DFT results

We ran HSE06 with spin-orbit coupling where it matters, averaged at 300 K, over all directions on HgSnAs2 [No. 122] and found that its direction-averaged hole mass from HSE06 is 0.29 m₀.

When Tl2SnP2S6 [No. 164] is calculated with HSE06 with spin-orbit coupling where it matters, averaged at 300 K, the direction-averaged hole mass from HSE06 is 0.66 m₀.

When ZnGa4As4S [No. 160] is calculated with HSE06 with spin-orbit coupling where it matters, averaged at 300 K, over all directions, the direction-averaged hole mass from HSE06 is 0.34 m₀.

When ottemannite ditin trisulfide [No. 62] is calculated with HSE06 with spin-orbit coupling where it matters, averaged at 300 K, the direction-averaged hole mass from HSE06 is 0.83 m₀.

When CdZnSi2P4 [No. 82] is calculated with HSE06 with spin-orbit coupling where it matters, averaged at 300 K, over all directions, the direction-averaged hole mass from HSE06 is 0.58 m₀.

When AgZnInSe3 [No. 20] (carriers: holes) is calculated with HSE06 with spin-orbit coupling where it matters, averaged at 300 K, over all directions, the direction-averaged hole mass from HSE06 is 0.66 m₀.

When alpha-germanium monotelluride [No. 160] is calculated with HSE06 with spin-orbit coupling where it matters, averaged at 300 K, the direction-averaged hole mass from HSE06 is 0.20 m₀. Experiment gives GeTe (R3m) a hole mass of 0.3 m_e (2e+20 carriers per cm³, density-of-states).

We ran HSE06 with spin-orbit coupling where it matters, averaged at 300 K, over all directions on ZnAlSbTe [No. 160] and found that its direction-averaged hole mass from HSE06 is 0.38 m₀.

We ran HSE06 with spin-orbit coupling where it matters, averaged at 300 K, over all directions on Mg3MoN4 [No. 31] and found that its direction-averaged hole mass from HSE06 is 2.04 m₀.

When half-Heusler titanium nickel stannide (carriers: holes) is calculated with HSE06 with spin-orbit coupling where it matters, averaged at 300 K, over all directions, the direction-averaged hole mass from HSE06 is 1.27 m₀.

When Nb2AsS10 [No. 18] is calculated with HSE06 with spin-orbit coupling where it matters, averaged at 300 K, the direction-averaged hole mass from HSE06 is 2.94 m₀.

When La2MgO4 [Cmce] is calculated with HSE06 with spin-orbit coupling where it matters, averaged at 300 K, over all directions, the direction-averaged hole mass from HSE06 is 2.66 m₀.